PBEsol predicts that monoclinic ordered Mg0.4Cd0.4Zn0.2S in Cm has a static εr of 8.
r2SCAN gives rhombohedral Au1 O2 Sc1 in R-3m a static εr of 14.
r2SCAN gives tetragonal Ag2 Al1 B1 S4 in I-4 ((001) plane strained biaxially by +0.75%) a static εr of 9.
PBEsol gives tetragonal Pb1 S4 Si1 in I-4 (remark: doubtful) a static εr of 14.
PBEsol gives Mg2CdZnO4 in R-3m a static εr of 16.
r2SCAN gives monoclinic Bi3 O2 Sb1 Se4 in Cm a static εr of 78.
r2SCAN gives orthorhombic K2 O4 P1 Tl1 in Imm2 a static εr of 18.
r2SCAN predicts that orthorhombic Hf1 O7 Si2 Sr1 in Cmcm has a static εr of 9.
PBEsol gives orthorhombic Pb3 S1 Te3 Zn1 in Amm2 (remark: doubtful) a static εr of 43.
PBEsol gives trigonal ordered Mg0.25Cd0.75S0.75Se0.25 in P3m1 (remark: doubtful) a static εr of 9.
r2SCAN gives tetragonal Al1 As1 S4 in I-4 a static εr of 7.
PBEsol gives AgBiSTe in R3m (on the lattice of NaBiSTe) (remark: doubtful) a static εr of 57.
PBEsol gives monoclinic Al2 Cs2 S1 Sb2 in C2/m (remark: doubtful) a static εr of 12.
PBEsol gives cubic Se4 Tl3 V1 in I-43m a static εr of 24.
r2SCAN+D3(BJ)-ATM predicts that Rb4AuHCl2 in P2/m has a static εr of 7.
r2SCAN gives tetragonal K2 O7 Sr1 Ta2 in I4/mmm (external pressure of 3 GPa) a static εr of 35.
r2SCAN gives CsRbCaH4 in I4mm (+4.5% shear strain between [100] and [001]) a static εr of 8.
r2SCAN gives MgZn2SeTe2 in Imm2 (+6.75% shear strain between [100] and [010]) a static εr of 9.
r2SCAN predicts that rhombohedral B2 O6 Pt1 Sr1 in R-3 (external pressure of 6 GPa) has a static εr of 8.
PBEsol gives monoclinic Be1 Mg1 Se2 in Cm a static εr of 8.
r2SCAN gives tetragonal Cd1 K2 O4 Zr1 in I-4 (cell parameters taken from K2CdTiO4) a static εr of 8.
PBEsol predicts that trigonal Al4 Ga1 In1 P6 in P3m1 ((0001) plane strained biaxially by -3%) has a static εr of 11.
PBEsol gives trigonal As2 B1 Ga2 Sb1 in P3m1 (remark: doubtful) a static εr of 15.
PBEsol gives MgHgZnS3 in Imm2 (remark: doubtful) a static εr of 11.